Computed values

Calculations on Ru(C2H5)(CO)2* → Ru(C2H5)(CO)* + CO* on Ru(10-11) with rev-vdW-DF2 yield a ruthenium-carbon distance in the activated complex (bond being broken) of 2.79 Å, an absolute value of the transition-state imaginary frequency, frozen slab of 69 cm⁻¹, a Bader charge on the adsorbate in the transition state (net) of -0.72 e and a ZPE difference between transition state and initial state of -0.02 eV.